Computed values

With SevenNet-0 (machine-learned potential), we obtain for LiIr2Si (Fm-3m) a bulk modulus of 227 GPa.
Calculations on Ni₂MnFe intermetallic (Pmmm) (3/3 superlattice) with PET-OMat-S (machine-learned potential) (remark: doubtful: it relaxed to a cell whose proportions differ from the given one's by over 8%) yield a bulk modulus of 128 GPa.
Calculations on CsKBa2Sb2 (P-3m1) (1 + 1 superlattice) with vdW-DF-C09 yield a bulk modulus of 27 GPa.
Calculations on yttrium hafnium titanium oxide (Y₆HfTiO₂) (P4/mmm) (1/1 superlattice) with MACE-MPA-0 (machine-learned potential) yield a bulk modulus of 78 GPa.
With MACE-MPA-0 (machine-learned potential), we obtain for Ca₂Co₃Pb intermetallic (R-3m) a bulk modulus of 67 GPa.
With PET-OMat-S (machine-learned potential), we obtain for Ta₂AsP (Imm2) (1/1 superlattice) a bulk modulus of 190 GPa.
With PET-OMAD-S (machine-learned potential), we obtain for scandium zirconium titanium phosphide (Sc₂Zr₃Ti₃P₄) (Pmn2₁) (2/2 superlattice) a bulk modulus of 129 GPa.
Calculations on Ac2H2ClFI2 (R3m) (1 + 1 superlattice) with rVV10 yield a bulk modulus of 35 GPa.
With SevenNet-0 (machine-learned potential), we obtain for Er2BiSe (R-3m) a bulk modulus of 76 GPa.
With EAM (force field), we obtain for NiPtAu₂Ag₄ intermetallic (Pm) (1/1 superlattice) a bulk modulus of 127 GPa.
Calculations on platinum silicide (Pt₂Si) (I4/mmm) with PET-OMat-S (machine-learned potential) yield a bulk modulus of 205 GPa.
With PET-MAD-S 1.6 (machine-learned potential), we obtain for Ba₂HFI₂ (P-4m2) (1/1 superlattice) a bulk modulus of 28 GPa.
Calculations on sodium thulium selenide (NaTmSe₂) (R-3m) with MACE-MPA-0 (machine-learned potential) yield a bulk modulus of 38 GPa.
Calculations on Ta3W3Au2 (R-3) (2 + 2 superlattice) with PET-OMAD-S (machine-learned potential) yield a bulk modulus of 233 GPa.
Calculations on CuAl₂Ru₂ intermetallic (P4/m) (1/1 superlattice) with PET-OMAD-S (machine-learned potential) yield a bulk modulus of 184 GPa.
With PET-OMat-S (machine-learned potential), we obtain for Sc₆BC (P2/m) (1/1 superlattice) a bulk modulus of 59 GPa.
Calculations on Fe2Co4ZnSi (P4/mmm) (1 + 1 superlattice) with MACE-MPA-0 (machine-learned potential) yield a bulk modulus of 215 GPa.
With PBEsol, we obtain for Ti₆AlSn intermetallic (P-3m1) (2/2 superlattice) a bulk modulus of 124 GPa.
Calculations on Mn₂Co₂Pt₂AlGa (Pmn2₁) (2/2 superlattice) with PET-OMat-S (machine-learned potential) yield a bulk modulus of 171 GPa.
Calculations on niobium cobalt silicide (NbCoSi) (F-43m) with r²SCAN yield a bulk modulus of 208 GPa.
Calculations on strontium oxide (SrO) (P6₃/mmc) with r²SCAN yield a bulk modulus of 90 GPa. In the lab, SrO (Fm-3m) shows a bulk modulus of 84.4 GPa (240 K, from single-crystal elastic constants).
Calculations on YGaSiGe (P4/mmm) (1/1 superlattice) with SevenNet-0 (machine-learned potential) yield a bulk modulus of 59 GPa.
With SevenNet-0 (machine-learned potential), we obtain for Hf₃Ru₂Ir intermetallic (P4/mmm) a bulk modulus of 200 GPa.
With PET-OMAD-S (machine-learned potential), we obtain for Ba₂Ca₂SeSTe₂ (P-1) (2/2 superlattice) a bulk modulus of 40 GPa.
With PET-OMat-S (machine-learned potential), we obtain for Nb₃TaTiMo₂ intermetallic (R-3m) (2/2 superlattice) a bulk modulus of 180 GPa.
With PET-OMat-S (machine-learned potential), we obtain for barium silver zinc germanide (BaAg₂ZnGe) (Imm2) (remark: doubtful: it relaxed to a cell whose proportions differ from the given one's by over 8%) a bulk modulus of 50 GPa.
With MACE-MPA-0 (machine-learned potential), we obtain for BeHgSiGeAs₄ (P2) (2/2 superlattice) a bulk modulus of 66 GPa.
Calculations on francium potassium gold telluride (FrKAu₂Te₂) (P-3m1) with r²SCAN yield a bulk modulus of 31 GPa.
With MACE-MPA-0 (machine-learned potential), we obtain for silver aluminum gallium oxide (Ag₂AlGaO₄) (R-3m) (1/1 superlattice) a bulk modulus of 147 GPa.
With EAM (force field), we obtain for Pt₂Ag₅Au₅ intermetallic (Pmma) (2/2 superlattice) a bulk modulus of 138 GPa.
Calculations on Ni₆CuAu intermetallic (P2/m) (1/1 superlattice) with EAM (force field) yield a bulk modulus of 151 GPa.
With PET-OMat-S (machine-learned potential), we obtain for HfZrNi2Cu2Al2 (P-3m1) (2 + 2 superlattice) a bulk modulus of 135 GPa.